- pristine Ir(111), Cl atom (bonded to W; Cl-W 2.35 Å) of intact adsorbed WCl6, surface coverage 0.98 nm⁻²: r²SCAN ΔSCF on r²SCAN+rVV10 geometries (remark: its lab check passed, but had no case like this; at best metastable, as a reacted form is lower; a charge-transfer final state, so the main line may lie higher) Cl 2p3/2 binding energy (referenced to the Fermi level, calibrated to one measured line) 197.36 eV
- wurtzite ZnO(10-10) hydroxylated to 3.0 terminal and 3.0 bridging OH plus 3.0 adsorbed H2O per nm², Cl atom (in ClMoO2; bonded to Mo) of reacted MoO2Cl2 (split into ClHMoO3 (with OH from the slab, with no bond to the surface) and Cl (on Zn)), surface coverage 0.75 nm⁻²: HSE06 ΔSCF on r²SCAN+rVV10 geometries (remark: its lab check passed, but had no case like this; other products may be lower) Cl 2p3/2 binding energy (referenced to the vacuum level of the adsorbate-free surface, calibrated to one measured line) 204.64 eV
- AlN(0001) slab with three F adatoms per four first-layer Al atoms, Cl atom (bonded to Al) of intact adsorbed AlCl3, surface coverage 1.00 nm⁻²: PBEsol ΔSCF on r²SCAN+rVV10 geometries (remark: its lab check passed, but had no case like this; the slab has an unscreened polarization field; partly dissociated, with a bond stretched by over 18%; the slab's own field lowers the top's lines by roughly 0.55 eV against the substrate's; at best metastable, as a reacted form is lower; a bond of the surface opens) Cl 2p3/2 binding energy (referenced to the vacuum level of the adsorbate-free surface, calibrated to one measured line) 205.29 eV
- pristine Cu(111), Cl atom (in AlCl2; bonded to Al) of the adsorbed product of the step AlCl3 → AlCl2* + Cl*, surface coverage 1.14 nm⁻²: r²SCAN ΔSCF on r²SCAN+rVV10 geometries (remark: its lab check passed, but had no case like this; the product may have lower forms) Cl 2p3/2 binding energy (referenced to the Fermi level, calibrated to one measured line) 198.62 eV